Erbium on a lattice site in germanium (Ge) was studied in DD-RSH-CAM (remark: this method missed its lab check), where its most positive stable charge equals 0.00 e and its lower limit of the stable charge states equals -1 e.
Within rev-vdW-DF2, the Al(N(CH3)2)2F adsorbate on the aluminum-terminated (110) face of gamma-TiAl (remark: this method missed its lab check) is found to have an E_ads (negative if bound) of -2.91 eV and a formation energy referenced to solid Al and gas-phase CH4, NH3, HF and H2 of -0.94 eV.
An H atom (neighbours Ga at 1.69 Å (which has 3 O), Ga at 1.77 Å (3 O); nearest O at 2.50 and 2.57 Å) at an O vacancy holding one H (charge +1; as H on metal; the missing O was bonded to 3 Ga; nearest metals Ga at 1.7 Å, Ga at 1.9 Å, Ga at 2.0 Å, Zn at 3.5 Å and Zn at 3.5 Å) in amorphous indium gallium zinc oxide with an atomic ratio of In:Ga:Zn = 1:3:2 was studied in DFT (r2SCAN) (remark: such values missed their lab check, which had only other elements; a learned potential made the glass), where its C_Q(²H) equals 0.069 MHz and its asymmetry η_Q of the quadrupole coupling tensor equals 0.20.
loss of OH⁺ from gaseous GeF2(OH)⁺ to leave neutral GeF2 was studied in ωB97M-V//ωB97X-D3(BJ) (remark: not checked against measurements), where its dissociation energy D_0 equals 5.57 eV.
Within ωB97M-V//r2SCAN+rVV10, SiMe3(OMe) adsorbed on Si0.5Ge0.5(100)-(2×1), with one H on each dimer atom (coverage 0.82 per nm², intact) (remark: not checked against measurements; one random arrangement of the alloy) is found to have an adsorption energy E_ads (negative = exothermic) of -0.48 eV.
Within ωB97M-V//ωB97X-D3(BJ), gaseous SbS (name: antimony monosulfide) (remark: not checked against measurements) is found to have a vertical IP of 7.79 eV, a first adiabatic ionization energy of 7.74 eV, an electron affinity (vertical) of 1.62 eV, an adiabatic EA of 1.76 eV and an anion VDE of 1.84 eV.
Within ωB97M-V//ωB97X-D3(BJ), the dissociative (e, 2e) ionisation of an isolated Rh(allyl) molecule into a singly charged rhodium cation and neutral allyl (remark: not checked against measurements; unsure, as CCSD(T) disagrees; an atom's spin-orbit lowering may be too small) is found to have a thermochemical threshold at 0 K of 10.16 eV.
Within ωB97M-V/SMD//B3LYP-D4 with no outer waters and a literature proton hydration energy, the aqueous equilibrium [WO2(C2H3O2)(OH)2(H2O)]⁻ ⇌ [WO2(C2H3O2)(OH)3]²⁻ + H⁺ (ligand, in any protonation state: acetate) (remark: this method missed its lab check; the method's mean absolute error on like measurements is 4.1 log units) is found to have a pKa value at 25 °C of 10.2 and a ΔG° of reaction at 25 °C of 58.1 kJ/mol.
Within ωB97X-D3(BJ), the transition state of the gas-phase oxidative addition Rh(acac) + HCl → RhH(acac)Cl (triplet path; acac: acetylacetonate) is found to have a r_Cl–H (breaking bond) of 1.57 Å, a Mayer bond order of the scissile chlorine–hydrogen bond of 0.47, a forming Rh–Cl bond length of 2.35 Å, a MBO of the forming Rh–Cl bond of 0.67, a forming Rh–H bond length of 1.63 Å and a MBO of the forming Rh–H bond of 0.54.
Within RPBE ΔSCF on r2SCAN+rVV10 geometries, a C atom (in C2H6N; bonded to 3 H and N; one of 4 alike) of reacted Sn(NMe2)4 (split into C4H12N2Sn (on Mo) and 2 × C2H6N (on Mo)) on bare Mo(110) (coverage 0.89 per nm²) (remark: its lab check passed, but had no case like this; other products may be lower) is found to have a binding energy of the C 1s photoemission line (zero at the Fermi level, calibrated using one measured line) of 285.39 eV.
A surface Ru atom (bonded to 3 H and 9 Ru, and to Zr of the adsorbate; level with the adsorbate-free surface's top heavy atom) beside intact adsorbed Zr(NMe2)4 on Ru(0001) with 1 ML of H in fcc sites (θ = 0.99 nm⁻²) was studied in PBEsol ΔSCF on r2SCAN+rVV10 geometries (remark: its lab check passed, but had no case like this; partly dissociated, with a bond stretched by over 18%; a bond of the surface opens), where its binding energy of the Ru 3d5/2 photoemission line (zero at the Fermi level, calibrated using one measured line) equals 279.83 eV and its XPS chemical shift of Ru 3d5/2 from the substrate component equals -0.17 eV.
Within rev-vdW-DF2//r2SCAN+rVV10, the reaction Mo(CO)6 → Mo(CO)5* + CO at a full inhibitor layer of butyltrihydroxysilane (bound by Si(nBu)(OH)3 + H* → SiC4H11O2* + H2O; 2.8 per nm²) on non-crystalline SiO2 with 4.1 surface OH groups per square nanometer (1.45 nm² periodic slab model) (remark: not checked against measurements; one patch of a glass that a learned potential made; the slab has a lower form) is found to have a ΔE, separated reactants → adsorbed products of 1.45 eV and an energy of the separated products relative to the separated reactants of 1.77 eV.
Within HSE06-D3//r2SCAN+rVV10, CrCp2 adsorbed on hydroxylated α-Al2O3(0001), with 15.3 bridging OH per nm² (intact molecule, surface coverage 0.73 nm^-2) (remark: not checked against measurements) is found to have an adsorption energy E_ads (negative = exothermic) of -0.87 eV.
wurtzite AlN doped with 8.33% Lu on the cation sites ((0001)-oriented film at -1% biaxial strain, single Al44Lu4N48 special quasirandom structure, monodomain) was studied in r2SCAN+rVV10 (remark: not checked against measurements), where its stiffness tensor element c11 equals 383 GPa, its stiffness tensor element c12 equals 155 GPa, its stiffness tensor element c13 equals 120 GPa, its stiffness tensor element c33 equals 355 GPa and its stiffness tensor element c44 equals 108 GPa.
The (112) surface of WSi2 in I4/mmm (outer planes as cut: W/Si/Si/W at depths of 0.0/0.7/1.3/2.0 Å, axes: 3.2 × 3.2 × 7.9 Å) was studied in rev-vdW-DF2 (remark: not checked against measurements), where its specific surface energy (at mid-range chemical potentials) equals 3.50 J/m2, its specific surface energy (Si-poor limit) equals 3.33 J/m2 and its specific surface energy (Si-rich limit) equals 3.67 J/m2.
An H atom (of a hydroxyl; nearest O at 0.974 and 2.06 Å; its O has Ga at 1.88 Å (which has 4 O), Ga at 1.99 Å (5 O)) at an O vacancy holding two H (charge +2; as one H on metal and a hydroxyl; the missing O was bonded to 3 Ga; nearest metals Ga at 1.8 Å, Ga at 1.9 Å, Ga at 2.2 Å, Ga at 3.4 Å and Ga at 3.7 Å) in a-GaZnO (Ga:Zn = 5:1) was studied in DFT (r2SCAN) (remark: such values missed their lab check, which had only other elements; a learned potential made the glass), where its C_Q(²H) equals 0.268 MHz and its asymmetry η_Q of the quadrupole coupling tensor equals 0.06.